First-principles data

With DFT (PBEsol), we obtain for Zr(Au) in A15 AuTa3 (Pm-3n, cubic) (substituted fraction x = 1/8) a N(E) within ~0.4 eV of E_F of 1.031 states/eV per atom.

Calculations on the (101) surface of Al3IrFe2 (P4/mmm, tetragonal) (11.0 Å slab) with DFT (r2SCAN) (remark: doubtful) yield a total magnetic moment per atom of 0.4 μ_B/atom.

Calculations on SrCa3AgPd3 (Pmm2) with DFT (PBEsol) yield a volume per atom of 23 Å^3/atom.

With MS2, we obtain for GaAl2InP2Sb2 (P1, triclinic) a hole conductivity effective mass (directional harmonic mean) of 0.229 m_e.

Calculations on the (11-20) surface of CuAuZr (P-6m2, hexagonal) (11.2 Å slab) with MACE-MPA-0 (machine-learned potential) yield a surface energy per unit area of 1.5 J/m^2.

Calculations on Pd4Ti2ZrSb4 (I-42m, tetragonal) with DFT (PBEsol) yield a volume per atom of 21 Å^3/atom.

With DFT (r2SCAN), we obtain for the (110) surface of Cr3W2V (P4/mmm, tetragonal) (8.4 Å slab) a nearest-neighbor distance averaged over all atoms of 2.496 Å, a slab thickness d between the centres of the outermost atoms of 6.266 Å and a shortest interatomic distance d_min of 2.454 Å.

Calculations on the (001) surface of Mo3Nb2Ta (Pmma, orthorhombic) (9.6 Å slab) with DFT (LDA) (remark: doubtful: it includes the strain energy of another functional's geometry) yield a surface energy per unit area of 3.8 J/m^2.